Simulation summary

GGA-PBEsol run on AuAl2 (purple plague), (311)-cut slab, about 13 Å thick, with Ga for the outermost Al finished: density of states N(E) averaged over approximately EF ± 0.2 eV = 0.445 states/eV per atom